HSE06 on r²SCAN geometries predicts that an In atom (bonded to 6 O at 2.12 to 2.33 Å) in amorphous In-Ga-Zn oxide (In:Ga:Zn = 2:2:1) (defect-free, quenched sample 2) (remark: such values missed their lab check, which had only other elements; a learned potential made the glass; the sign means little, as η is near 1) has a nuclear quadrupole interaction constant C_Q(¹¹⁵In) of -140 MHz.

r²SCAN+rVV10 gives a free-standing β-Ga2O3 (001) slab (C2/m phase) with 6 cation layers (indexed on a 12.2 × 3.0 × 5.8 Å cell, 2×1 cell, with 2 H2O taken up on each face per 37 Å² cell) (remark: not checked against measurements) an effective CN in cation plane 1, numbered from the surface inward and averaged over both faces of 4.9, an effective CN in cation plane 2, numbered from the surface inward and averaged over both faces of 4.9 and an effective CN in cation plane 3, numbered from the surface inward and averaged over both faces of 4.9.

B2GP-PLYP-D3(BJ)//ωB97X-D3(BJ) gives the gas-phase dissociation GeMe3(NEtMe) → GeMe3 + NEtMe (remark: not checked against measurements) a BDE at 0 K of 3.25 eV.

a collision-limit estimate on PBE0-D3(BJ) predicts that the gas-phase reaction GeCl2(SMe2) → GeCl2 + Me2S (remark: not checked against measurements) has a log10 of the upper limit to the high-pressure-limit rate constant (s⁻¹) at 200 °C of 8.4, a log10 of the upper limit to the high-pressure-limit rate constant (s⁻¹) at 300 °C of 10.0 and a log10 of the upper limit to the high-pressure-limit rate constant (s⁻¹) at 400 °C of 11.1.